Simulation summary

Compound	Theory	C-I distance in the transition state (breaking bond) [Å]	Magnitude of the transition state's imaginary frequency (rigid slab) [cm-1]	Net Bader charge on the adsorbate in the transition state [e]	Zero-point correction to the forward barrier [eV]
CH3I(ads) → CH3(ads) + I(ads) on Si-terminated C54-phase TiSi2(111)	rev-vdW-DF2	2.72	298	-0.33	-0.06